Calculated properties

Compound	Space group	Case	Theory	Remark	Result
La2CoMnO6	R-3	(11-20) surface, 8.2 Å film	r2SCAN meta-GGA	-	conduction band minimum below the vacuum level 4.49 eV
WMoS2Te2	P21/m, no. 11	substitutional Bi on the Mo site (BiMo), site fraction 1/4	HSE06+D3(BJ)	-	mean density of states in a window of roughly ±0.4 eV centred on EF 0.216 states/eV per atom
In3Ga2P2Sb3	C2, no. 5	substitutional Ni on the Ga site (NiGa), site fraction 1/6	optPBE-vdW	doubtful: it includes the strain energy of another functional's geometry	substitutional energy 1.16 eV
Ti2NiAs(0 1 0)	P21/m, no. 11	thickness t = 5.4 Å	GGA-PBEsol	-	calculated bandgap energy 0.00 eV
Au4InBiSb2	I4/mmm, no. 139	neutral Sb vacancy (VSb), 32-atom supercell, elemental reference states	PET-MAD-S 1.6 (machine-learned potential)	-	defect formation enthalpy ΔHf 0.30 eV
scheelite SrWO4	I41/a	Hf substituting for W, 25% Hf	GGA-PBEsol	doubtful: this method may have relaxed the cell to another structure than the given one	calculated largest spacing between adjacent energy levels near the Fermi level 3.916 eV; calculated HOMO-LUMO gap 0.000 eV
VIr3	P63/mmc, no. 194	-	GGA-PBEsol	-	bulk modulus K 356 GPa
HfSSe	C2/c, no. 15	isolated sheet, 2 ML	HSE06+D3	-	calculated bandgap energy 1.57 eV